{"compound": "reduced-density amorphous SiO2", "system": "one N2 molecule, at one cell's lowest site, centred 3.26 Å from the nearest atom of the undisturbed glass, closest contact N to O 3.17 Å, at rest", "method": "r²SCAN+rVV10", "remark": "the glass is a bond-switching model", "harmonic wavenumber of the guest with the glass held still (highest mode) [cm-1]": 2500, "harmonic wavenumber of the guest with the glass held still (2nd highest mode) [cm-1]": 110, "harmonic wavenumber of the guest with the glass held still (3rd highest mode) [cm-1]": 70, "harmonic wavenumber of the guest with the glass held still (4th highest mode) [cm-1]": 70, "harmonic wavenumber of the guest with the glass held still (5th highest mode) [cm-1]": 40, "harmonic wavenumber of the guest with the glass held still (6th highest mode) [cm-1]": 40}